Simulation summary

S at the grain boundary of a Σ3 (112)[1-10] symmetric tilt bicrystal of fcc Rh, interstitial solute, areal density 1.41 nm⁻² | r²SCAN | nearest-neighbor S-Rh distance (shortest) 2.18 Å | Bader partial charge on the S solute -0.33 e | change in grain boundary normal expansion with respect to the clean boundary 0.15 Å